r2SCAN+D4 gives GaAlBr4 [Pnna] a density of 3.66 g/cm³ and an energy above competing phases of -6 meV/atom.

r²SCAN gives Li3SrMg4Pt2 [R-3m] a highest vibration at Γ, without the longitudinal shift of 390 cm⁻¹, a lowest optical vibration of 52 cm⁻¹ and a frequency of Sr in step with its own copies of 85 cm⁻¹.

r2SCAN+rVV10 predicts that Ag2ZnI4 [I-4] has a density of 5.45 g/cm³, an energy above competing phases of 3 meV/atom and a cohesive energy of 2.41 eV/atom.

r²SCAN predicts that ThAs2 [P4/nmm] has a formation energy of -1.2 eV per atom.

r2SCAN, averaged at 300 K gives NaHSe [R3m] a mean hole mass of 1.15 mₑ.

r²SCAN predicts that Sr(HF)2(HF2)F [P1] has a volume of 12 Å³ per atom.

PBEsol gives CdSn3P8 [R-3] a volume of 21 Å³ per atom.

r²SCAN predicts that CaTi2N3 [Immm] has a density of 4.16 g/cm³, an energy above competing phases of 28 meV/atom, a cohesive energy of 6.01 eV/atom and a states at Fermi level of 0.42 per eV per atom.

PBEsol, at 300 K with vibrations gives TaRe [Pm-3m] a volume at 300 K with vibrations by PBEsol of 16.01 Å³ per atom.

r²SCAN predicts that Ti5ON4 [I4/mmm] has a density of 5.43 g/cm³, a cohesive energy of 6.61 eV/atom and a states at Fermi level of 0.427 per eV per atom.

r2SCAN+rVV10 predicts that Cs2TlBiBr6 [P21/c] has a calculated band gap of 2.3 eV.

PBEsol predicts that BaPtSn [P-6m2] has a formation energy of -0.7 eV per atom.